Calculations on titanium replacing boron in cubic BAs (q = 0, S = 1/2, Ti displaced from the lattice site, akin to an interstitial–vacancy complex) with PBEsol (remark: its small supercell probably lowers the symmetry; rough, as its electronic state depends on the k-points; sensitive to a small gap between the defect's levels) yield a k_stretch(Ti–B) for the B closest to Ti among those adjacent to it or to its initial site of 7.3 eV/Å², a longitudinal force constant between Ti and the 2nd nearest of the B atoms neighboring it or its starting site of 6.0 eV/Å², a radial force constant for the 3rd shortest Ti–B contact (counting B atoms neighbouring Ti or its unrelaxed site) of 6.9 eV/Å², a k_stretch(Ti–As) for the As closest to Ti among those adjacent to it or to its initial site of 10.0 eV/Å², a longitudinal force constant between Ti and the 2nd nearest of the As atoms neighboring it or its starting site of 8.3 eV/Å² and a radial force constant for the 3rd shortest Ti–As contact (counting As atoms neighbouring Ti or its unrelaxed site) of 7.8 eV/Å².